Computed values

DFT (PBE) predicts that CrMoP4Ta2 (Pm) (remark: doubtful) has a density of 8.810 g/cm³, a mean distance to the nearest neighbour of 2.440 Å, a lattice constant a of 5.729 Å, a lattice constant b of 3.313 Å, a lattice constant c of 6.294 Å and a β of the conventional cell of 90.21 °.
DFT (PBE) gives C2NbSi (P-4m2) (Pm order with 67% unlike pairs) a density of 4.823 g/cm³ and a mean distance to the nearest neighbour of 1.974 Å.
DFT (PBE) predicts that ZrWB4 (P-6m2) has a density of 8.724 g/cm³, a mean distance to the nearest neighbour of 1.979 Å, a lattice constant a of 3.064 Å, a lattice constant c of 14.90 Å and a mean distance from the Zr site to its 10 nearest neighbours of 2.527 Å.
DFT (PBE) predicts that AlN (F-43m) has a density of 3.183 g/cm³, a mean distance to the nearest neighbour of 1.908 Å, a lattice constant a of 4.406 Å and a mean distance from the Al site to its 4 nearest neighbours of 1.908 Å. When AlN (F-43m) is measured, a = 4.38 Å (zincblende). When AlN (hexagonal, P63mc) is measured, the density is 3.26 g/cm³ (theoretical).
DFT (PBE) predicts that MoOsTa2 (Fm-3m) (-1.5% biaxial strain in the (001) plane) has a density of 16.70 g/cm³, a mean distance to the nearest neighbour of 2.756 Å, a shortest distance from Mo to its first shell of neighbours of 2.756 Å, a longest distance from Mo to its first shell of neighbours of 2.756 Å and a strain normal to the (001) plane of 0.989 %.
DFT (PBE) predicts that Ag6O8SiW (R3) has a density of 6.440 g/cm³, a mean distance to the nearest neighbour of 1.904 Å, a lattice constant a of 9.335 Å, a lattice constant c of 10.12 Å and a mean distance from the W site to its 4 nearest neighbours of 1.809 Å.
DFT (PBE) predicts that HfGa4 (Im-3m) has a density of 6.141 g/cm³, a mean distance to the nearest neighbour of 2.718 Å, a lattice constant a of 6.277 Å and a mean distance from the Hf site to its 8 nearest neighbours of 2.718 Å.
PBE+D3(BJ) gives WSSe (P-6m2) a density of 8.780 g/cm³, a mean distance to the nearest neighbour of 2.473 Å, a lattice constant a of 3.214 Å, a lattice constant c of 12.46 Å and a mean distance from the W site to its 6 nearest neighbours of 2.473 Å.
rVV10 gives H6NbScZr2 (Amm2) (at 1.5 GPa) a density of 5.265 g/cm³, a mean distance to the nearest neighbour of 1.981 Å and a mean distance from the H site to its first shell of neighbours of 2.203 Å.
r2SCAN meta-GGA gives Ge4AlInN2 (P-6m2) a density of 5.444 g/cm³, a mean distance to the nearest neighbour of 2.364 Å, a lattice constant a of 3.034 Å, a lattice constant c of 17.61 Å and a mean distance from the Ge site to its 3 nearest neighbours of 2.332 Å.
PBE+D3(BJ) gives aluminum sulfide (P-3m1) a density of 2.749 g/cm³, a mean distance to the nearest neighbour of 2.356 Å, a lattice constant a of 3.461 Å, a lattice constant c of 8.744 Å and a mean distance from the Al site to its 6 nearest neighbours of 2.448 Å. When Al2S3 (wurtzite, P63mc) is measured, the density is 2.55 g/cm³.
DFT (PBEsol) predicts that BiClLiP (Pmn21) has a density of 5.122 g/cm³, a mean distance to the nearest neighbour of 2.550 Å, a lattice constant a of 4.037 Å, a lattice constant b of 10.72 Å, a lattice constant c of 4.229 Å and a mean distance from the Li site to its 4 nearest neighbours of 2.489 Å.
PBE+D3(BJ) predicts that TaSnMo2Se8 (P-6m2) has a density of 7.265 g/cm³, a mean distance to the nearest neighbour of 2.607 Å, a lattice constant a of 3.397 Å, a lattice constant c of 25.68 Å and a mean distance from the Sn site to its 6 nearest neighbours of 2.732 Å.
DFT (PBEsol) predicts that C15 yttrium dialuminide (+1% biaxial strain in the (001) plane) has a density of 3.924 g/cm³, a mean distance to the nearest neighbour of 2.924 Å, a shortest distance from Al to its first shell of neighbours of 2.769 Å, a longest distance from Al to its first shell of neighbours of 2.788 Å and a strain normal to the (001) plane of -0.379 %. As measured, unstrained YAl2 (Fd-3m) has a density of 3.933 g/cm³ (X-ray density).
r2SCAN meta-GGA predicts that cubic germanium telluride has a density of 6.232 g/cm³, a mean distance to the nearest neighbour of 2.988 Å, a lattice constant a of 5.976 Å and a mean distance from the Te site to its 6 nearest neighbours of 2.988 Å. As measured, it has a density of 6.16 g/cm³ (cubic, 298 K) and a = 6.01 Å (rocksalt).
DFT (PBE) predicts that Mg4N8Si2SnZr (P1) has a density of 3.974 g/cm³, a mean distance to the nearest neighbour of 1.919 Å, a lattice constant a of 5.100 Å, a lattice constant b of 5.736 Å, a lattice constant c of 6.792 Å and a mean distance from the Zr site to its 4 nearest neighbours of 2.077 Å.